Calculated properties

When P42/nmc tetragonal ZrO2 containing 6.25% magnesium and 12.5% niobium on the metal sites (stress-free, one quasi-random Zr26Nb4Mg2O64 cell) is calculated with HSE06 on r²SCAN+rVV10 geometries (remark: not checked against measurements), the computed bandgap energy (counting any defect levels) is 4.5 eV.
We ran optB86b-vdW on r²SCAN geometries on dissolved Sn in TiSi2 (Cmcm) (rich limits set by the pure elements or spontaneous vacancies, ignoring other compounds) (remark: the same calculation in r2SCAN missed its lab check) and found that its equilibrium Ea for Si-vacancy-assisted diffusion from the ground-state site, Ti-rich is 0.43 eV and its equilibrium activation energy Q for diffusion via Si vacancies in the Si-rich limit, measured from its lowest-energy site is 1.28 eV.
We ran r²SCAN on HSE06 geometries on Cr_Ge in rutile GeO2 (P42/mnm) (charge +1, spin 1/2, about D2h symmetry, nucleus: O with 1 Cr at 1.84 Å and 2 Ge at 1.90 to 1.96 Å, 1.84 Å from the atom with the most spin, mean of 4 alike) (remark: in a test radical the isotropic part was over 25% off the all-electron value) and found that its isotropic ¹⁷O hyperfine constant A_iso is 6.90 MHz and its A_dip(¹⁷O) (A∥ = A_iso + 2A_dip) is 9.85 MHz.
We ran LAK on r²SCAN+rVV10 geometries on Zr-substituted 2H-MoTe2 (P63/mmc, 4.17% of Mo replaced, N_Zr = 5.4×10²⁰ cm⁻³) (bulk layered crystal, periodic array of neutral dopants, at the undoped r2SCAN+rVV10 lattice, site symmetry mm2, no spin-orbit coupling) (remark: not checked against measurements; another form is close in energy, and other methods may prefer it; the valence band edge is ill-defined) and found that its energy shift on doping of the lowest component of the split valence band maximum in the minority-spin channel is -0.309 eV, its spectral weight of the lowest VBM-derived level (minority spin) is 16 %, its shift due to doping of the second-lowest minority-spin level arising from the splitting of the valence band maximum (VBM) is -0.149 eV, its spectral weight of the second-lowest minority-spin level derived from the valence-band edge is 8 %, its minority-spin ΔE of the third-lowest split VBM level relative to the undoped VBM is 0.035 eV and its spectral weight of the third-lowest split valence-band-edge level in the minority-spin channel is 31 %.
When one Cl2 molecule in amorphous Si4O5N2 (at one cell's bottleneck, in a ring of 7 Si, 3 N and 4 O atoms, centred 2.13 Å from the nearest atom of the undisturbed glass, closest contact Cl to O 2.57 Å) is calculated with r²SCAN+rVV10 (remark: not checked against measurements; a learned potential made the glass; for the intact gas, which may also react with the glass), the activation energy for permeation, from the gas phase to the top of the easiest path through the glass is 4.25 eV, the migration barrier from the lowest-energy site to the highest saddle point on the most favorable path through the glass is 4.21 eV and the ΔE_ZPE for the barrier to permeation is 0.06 eV.
We ran CCSD(T)//ωB97X-D3(BJ) on the gas-phase dissociative ionization e⁻ + Sn(nBu)Cl2 → SnCl2⁺ + nBu + 2 e⁻ (remark: not checked against measurements) and found that its reaction threshold energy from thermochemistry at 0 K is 10.91 eV.
We ran DFT-r2SCAN on Hf dopant on the Si lattice site at the Shockley partial with 90° between its line and Burgers vector in Si (Fd-3m) (Burgers vector 1/6⟨112⟩, line along ⟨110⟩, glide plane (111), core structure: glide set, with the double-period reconstruction, one defect per 15.4 Å of line) (remark: this method missed its lab check) and found that its defect–dislocation binding energy at EF = EV + 0.07 eV, positive for attraction is 1.18 eV and its defect–dislocation binding energy at EF = EV + 0.59 eV, positive for attraction is 1.23 eV.
We ran transition-state theory on ωB97M-V//r²SCAN+rVV10 on the reaction O-H* + O-SnCl3* → (O)2SnCl2* + HCl (later ligand exchange; following O-H* + SnCl4 → O-SnCl3* + HCl; the grafted Sn is bonded to one O and one OH of the surface) on hydroxylated rutile SnO2(110) with 4.7 on-top OH and 4.7 bridging OH per square nanometre (1.29 nm² cell) (remark: r2SCAN+rVV10 missed its lab check on barriers; sensitive to the slab's thickness; the products lie above the transition state) and found that its log10[k(100 °C)/s⁻¹] is -1.2, its log10[k(200 °C)/s⁻¹] is 1.7, its log10[k(300 °C)/s⁻¹] is 3.6 and its log10[k(400 °C)/s⁻¹] is 5.0.
We ran rev-vdW-DF2 on the band of the O-H stretch of hydrogen-bonded OH bonded to two Zn (one mode per cell) at the reacting site before the step O-H* + O-SiH2(NHtBu)* → (O)2SiH2* + tBuNH2 (earlier: SiH2(NHtBu)2 binds at O-H and loses NHtBu as tBuNH2) on amorphous InGaZnO4 with 6.9 OH/nm² (1.2 nm² cell) (remark: one small patch, and a learned potential made the glass) and found that its ⟨d⟩ of the stretching bonds is 0.984 Å.
When one Al adatom at the A step of Os(0001), the step with a square microfacet is calculated with DFT-PBEsol, the adsorption energy difference between the foot of the step and the terrace (step minus terrace, negative if the step is favored) is -1.419 eV.
We ran optB88-vdW//rev-vdW-DF2 on the reaction Ni(tmeda)Cl2* → Ni(CH3N(CH3)CH2CHN(CH3)CH3)Cl2* + H* on Al/Ni-terminated NiAl(110) precovered with 21.9 Ni per nm² (1.64 nm² cell, tmeda: tetramethylethylenediamine) (remark: the same calculation in rev-vdW-DF2 missed its lab check on clean surfaces' barriers; the barrier may be too low, as DFT didn't follow the whole path) and found that its transition-state energy relative to the gas-phase reactant is -1.43 eV and its ΔETS relative to the clean surface (gas-phase reference for both) is -1.94 eV.
When a single adatom of W on Al(111) with one quarter of its top-layer sites taken by In is calculated with transition-state theory on RPBE (remark: not checked against measurements; the search for paths was incomplete; a lower route may have been missed; the adatom is metastable, as it's lower once it enters or rearranges the surface; a saddle lies slightly off the traced path; functionals disagree on its spin; the added element's arrangement is assumed; the prefactor is assumed, and may be tenfold off), the hop frequency per pathway in the easiest direction at 25 °C is 0.79 s⁻¹, the hop frequency per pathway in the easiest direction at 100 °C is 390 s⁻¹, the hop frequency per pathway in the easiest direction at 250 °C is 490000 s⁻¹ and the hop frequency per pathway in the easiest direction at 400 °C is 2.7e+07 s⁻¹.
When a surface Cu atom (bonded to 8 Cu, and to N of the adsorbate; 0.1 Å above the adsorbate-free surface's top heavy atom; one of 3 alike) beside intact adsorbed N2O on bare Cu(100) surface (coverage 0.99 per nm²) is calculated with r²SCAN+rVV10 (remark: at best metastable, as a reacted form is lower), the shortest Cu-Cu bond distance is 2.48 Å, the max. Cu-Cu bond distance is 2.71 Å and the Cu(surface)-N(adsorbate) bond distance is 1.94 Å.
When F on O's site next to N on O's site in HfO2 (Pca21) (charge -1, spin 1/2, on the O site with 3 Hf at a mean 2.10 Å and the O site with 4 Hf at a mean 2.18 Å, about C1 symmetry, nucleus: O with 3 Hf at 2.03 to 2.15 Å, 2.15 Å from the atom with the most spin) is calculated with DD-PBE0 on HSE06 geometries (remark: this charge is never the stable one; the electron may be partly the host's own), the isotropic ¹⁷O hyperfine constant A_iso is -14.9 MHz, the A_dip(¹⁷O) (A∥ = A_iso + 2A_dip) is -5.37 MHz, the electric quadrupole interaction constant eQV_zz/h of O-17 is 2.11 MHz and the Voronoi spin population of the atom is 0.072 electrons.
We ran ωB97M-V/SMD//B3LYP-D4 on the intermediate in the aqueous cleavage of the Ga-As bond of GaCl2(H2O)-AsH2 (a cluster model of GaAs) by acid hydrolysis with H3O⁺ (3 further explicit waters, etchant at 1 mol/L, hydrolysis; at this point: with the bond whole and no new group other than water on the metal) and found that its Ga-As WBO (bond to leaving group) is 0.60 and its IAO atomic charge on the departing As atom is 0.37 e.
We ran r²SCAN+rVV10 on an N atom (in C11H24N3Zr; bonded to 2 C and Zr; one of 2 alike) of reacted ZrCp(NMe2)3 (turned into C11H24N3Zr (with H from the slab, on O)) on dimer-reconstructed Si0.5Ge0.5(100) bearing OH on Si and H on Ge in all dimers, in an alternating left-right pattern along the row (coverage 0.82 per nm²) (remark: one random arrangement of the alloy; other products may be lower) and found that its distance from N to its nearest bonded C neighbour is 1.43 Å, its longest N–C bond is 1.44 Å, its d(N–Zr) is 2.09 Å and its height above the topmost non-hydrogen atom of the adsorbate-free surface is 1.4 Å.